{"formula": "AsKO₆Ti₂", "sg": "Amm2, orthorhombic", "case": "at 6 gigapascals", "xc": "WC", "remark": "doubtful", "me* [m_0]": 0.95}
{"formula": "CSe₂", "sg": "P4₂/mnm, tetragonal", "case": "at 1.5 gigapascals", "xc": "optB88-vdW", "me* [m_0]": 0.74}
{"formula": "AlCuSSe", "sg": "Pc, monoclinic", "case": "P1 ordering, 50% unlike pairs", "xc": "DFT (r2SCAN)", "me* [m_0]": 0.20}
{"formula": "Br₆K₂Ti", "sg": "I4/m, tetragonal", "xc": "DFT (r2SCAN)", "remark": "doubtful", "me* [m_0]": 2.32}
{"formula": "Be₂HgTe₅Zn₂", "sg": "I-4m2, tetragonal", "xc": "DFT (PBEsol)", "me* [m_0]": 0.11}
{"formula": "F₆GaInNi", "sg": "P312, trigonal", "xc": "LDA+U", "me* [m_0]": 3.40}
{"formula": "AuCs₅O₂Se", "sg": "P4/mmm, tetragonal", "xc": "DFT (r2SCAN)", "me* [m_0]": 1.01}
{"formula": "O₄TaY", "sg": "I4₁/a, tetragonal", "case": "at 20 gigapascals", "xc": "DFT (PBEsol)", "me* [m_0]": 1.87}
{"formula": "orthorhombic-I ZrO2", "sg": "Pbca", "case": "+1.6% biaxial strain in the (001) plane", "xc": "DFT (PBEsol)", "me* [m_0]": 1.29}
{"formula": "MgO₄Sr", "sg": "C2, monoclinic", "case": "(100) in-plane biaxial strain of +0.5%", "xc": "AM05", "me* [m_0]": 1.44}
{"formula": "hexachlorobenzene (C₆Cl₆)", "xc": "r2SCAN+D3(BJ)", "me* [m_0]": 0.80}
{"formula": "Rb2CaPbBr6", "sg": "Fm-3m", "xc": "hybrid DFT (HSE06)", "me* [m_0]": 0.43}